Simulation summary

r2SCAN+U predicts that Rb2Co(SO4)2·6H2O Tutton's salt has an absolute difference between majority- and minority-spin VBM energies of 0.32 eV and an energy of the other spin channel's band edge above the conduction band minimum of 0.94 eV. r²SCAN gives Ti3CrGaSe8 [R3m, No. 160] a shear modulus G of 32.8 GPa, a modulus of elasticity in tension of 82.4 GPa, a Poisson's ratio ν of 0.26, a mass density of 5.19 g/cm3, a bulk modulus of 56.4 GPa and an elastic anisotropy (universal index) of 0.23. r²SCAN predicts that Ca2Y3Sn4 [P21/c] has an enthalpy of formation of -0.84 eV per atom. r²SCAN gives Ru5Ti4Ge [P4/mmm, No. 123] (remark: metallic, and in good metals electrons carry most of the heat) a B/G of 2.02, a speed of longitudinal sound waves of 6.57 km s⁻¹, a S-wave velocity VS of 3.59 km s⁻¹, a Debye sound velocity vD of 4.00 km s⁻¹, a θD of 491 K and an amorphous limit of the lattice thermal conductivity of 1.3 W/mK. r2SCAN+rVV10 shifted to the HSE06 gap gives Rb8I4Br3Cl [R-3m] a direct optical absorption onset E_onset at 1 μm⁻¹ of 4.92 eV, a calculated optical absorption onset relative to Eg of 0.06 eV, a direct optical absorption onset E_onset at 10 μm⁻¹ of 6.00 eV, a coefficient of direct absorption for 589 nm light of 0.00 per μm and an ideal solar cell efficiency η (thickness L = 0.5 μm, direct absorption) of 0.0 %. r²SCAN predicts that TiV2O7 [Pa-3] has a Ti 3d PDOS per atom integrated over occupied states of 1.9, an occupied Ti 3d band centre relative to the VBM of -3.27 eV, a V 3d PDOS per atom integrated over occupied states of 2.9, an occupied V 3d band centre relative to the VBM of -3.27 eV, an O 2p PDOS per atom integrated over occupied states of 4.8 and an occupied O 2p band centre relative to the VBM of -2.20 eV. r2SCAN+rVV10 predicts that NiPSe3 [R-3, No. 148] has a net spin moment of 0.00 μB/atom. r²SCAN predicts that Sm2CuAs3O [Pnma] has a mean net atomic charge of Sm from Bader analysis of 1.84 e, a mean net atomic charge of Cu from Bader analysis of 0.10 e, a mean net atomic charge of As from Bader analysis of -0.79 e and a mean net atomic charge of O from Bader analysis of -1.40 e. r²SCAN predicts that Mg3PtAu2Ga3 [P-62m] has a mean atomic volume of 17.4 Å³/atom. r²SCAN predicts that U3ZnNa4N8 [R-3m, No. 166] has a C11 of 217 GPa, a C12 of 175 GPa, a C13 of 29.3 GPa, a C33 of 121 GPa, a C44 of 29.3 GPa and a C14 of 23.0 GPa. r²SCAN gives Au2PdBa4 [C2/m, No. 12] a Drude plasma frequency of 2.25 eV, an RMS Fermi velocity of 3.69 ×10⁵ m/s, a product of resistivity and mean free path of 38.1 ×10⁻¹⁶ Ω m², a smallest intraband plasma frequency of 1.98 eV, a maximum Drude plasma frequency of 2.40 eV and a product of bulk resistivity and mean free path (ρ0λ) along the optimal axis of 33.1 ×10⁻¹⁶ Ω m². r²SCAN gives TaMnCoGa [F-43m] a B/G of 1.76, a speed of longitudinal sound waves of 5.89 km s⁻¹, a S-wave velocity VS of 3.35 km s⁻¹, a Debye sound velocity vD of 3.72 km s⁻¹, a θD of 473 K and an amorphous limit of the lattice thermal conductivity of 1.3 W/mK. r²SCAN gives Eu3GaO6 [Cmc21] a calculated Eg^dir of 0.39 eV. r²SCAN predicts that InAgF6 [R-3, No. 148] has a distance to the convex hull of 41 meV atom⁻¹, a cohesive energy (E_coh) of 3.26 eV per atom and a mass density of 5.03 g/cm3. r²SCAN predicts that LaSr14Ba [P4/mmm, No. 123] has a distance between the nearest strontium and lanthanum atoms of 4.09 Å, a Sr–Sr nearest-neighbor distance of 4.10 Å and a distance between the nearest barium and strontium atoms of 4.23 Å. r2SCAN+rVV10 predicts that Fr2S2 [Immm] has a main component Vzz of the EFG tensor at Fr of -8.85 ×10²¹ V/m², a quadrupole asymmetry parameter for francium of 0.52, a main component Vzz of the EFG tensor at S of 27.4 ×10²¹ V/m², a quadrupole asymmetry parameter for sulfur of 0.05, a S quadrupolar coupling constant CQ (absolute value) of 46.0 MHz and a S NQR frequency ν_NQR (highest line) of 23.0 MHz. r²SCAN gives Y4IrTe [Pnma] a distance between the nearest yttrium and iridium atoms of 2.88 Å and a distance between the nearest yttrium and tellurium atoms of 3.17 Å. r²SCAN gives Sr3P2O2S6 [P-3m1, No. 164] a shear modulus G of 13.3 GPa, a modulus of elasticity in tension of 35.8 GPa, a Poisson's ratio ν of 0.35, a mass density of 3.10 g/cm3, a bulk modulus of 37.7 GPa and an elastic anisotropy (universal index) of 2.1. r²SCAN predicts that BiIn14Mg [Amm2, No. 38] has an electronic density of states at the Fermi level N(EF) of 0.41 per eV per atom. r2SCAN+rVV10 gives FrNaTe [P4/nmm] an E(VB) − E(VB−1) of 0.00 eV. r²SCAN gives TcFrF6 [R-3m, No. 166] a Tc atomic magnetic moment μ(Tc) of 1.10 μB and a F atomic magnetic moment μ(F) of 0.05 μB. r²SCAN gives the 119Sn Mössbauer parameters of SnRh6W [P4/mmm, No. 123] a Sn isomer shift relative to CaSnO3 or SnO2 of 1.47 mm/s, a quadrupole splitting ΔEQ of Sn of -0.33 mm/s, a main component Vzz of the EFG tensor at Sn of 3.99 ×10²¹ V/m² and a quadrupole asymmetry parameter for tin of 0.00. r²SCAN predicts that Al3Ag5La2 [P-4m2, No. 115] has a main component Vzz of the EFG tensor at La of 4.13 ×10²¹ V/m², a quadrupole asymmetry parameter for lanthanum of 0.02, a La quadrupolar coupling constant CQ (absolute value) of 20.6 MHz and a La NQR frequency ν_NQR (highest line) of 4.41 MHz. r²SCAN predicts that GaAu2AgCa [I-4m2, No. 119] has a lightness in the CIE L*a*b* color space of 88, a CIELAB a* of -2, a colour coordinate b* of 8 and a CIELAB chroma C* of 8. r²SCAN gives Mn3GeN [Pm-3m, No. 221] a Drude plasma frequency of 3.98 eV, an RMS Fermi velocity of 4.33 ×10⁵ m/s, a product of resistivity and mean free path of 15.1 ×10⁻¹⁶ Ω m² and a spin polarisation of the current of 33 %. r2SCAN+rVV10 gives C22H10N8PtS8 [P-1, No. 2] a distance between the nearest carbon and hydrogen atoms of 1.08 Å, a distance between the nearest carbon and nitrogen atoms of 1.16 Å, a C–C nearest-neighbor distance of 1.38 Å, a distance between the nearest nitrogen and sulfur atoms of 1.58 Å, a distance between the nearest carbon and sulfur atoms of 1.72 Å and a distance between the nearest platinum and sulfur atoms of 2.28 Å. r2SCAN+rVV10 predicts that LaBa3Se4 [Cmmm, No. 65] has a Ba 5d partial density of states at the Fermi level per eV per Ba atom of 0.39, a La 5d partial density of states at the Fermi level per eV per La atom of 0.75, a La 4f partial density of states at the Fermi level per eV per La atom of 0.12 and a Se 4p partial density of states at the Fermi level per eV per Se atom of 0.030. r2SCAN+rVV10 gives CdTlRbBr6 [P312, No. 149] an electron effective mass of 0.83 m_0. HSE06 gives SO2Cl2 [Fdd2, No. 43] a calculated VBM–CBM gap of 5.52 eV. r2SCAN+rVV10 gives C4H8CuF2N2O2 [P2_1/c, No. 14] a spacing between the uppermost valence band and the next one of like spin of 0.51 eV. r2SCAN shifted to the HSE06 gap predicts that Cu2LuDyO2Se2 [P4mm, No. 99] has a RI (long-wavelength limit) of 2.61, an optical dielectric constant of 6.81, a refractive index n (λ = 589 nm) of 2.80, a long-wavelength birefringence of 0.081, a birefringence at 589 nm of 0.152 and a direct optical absorption onset E_onset at 1 μm⁻¹ of 2.33 eV. r²SCAN gives Cs4I2O9 [P6_3/mmc, No. 194] a Bader volume averaged over Cs sites of 35.8 Å^3, a Bader volume averaged over I sites of 9.2 Å^3 and a Bader volume averaged over O sites of 17.0 Å^3.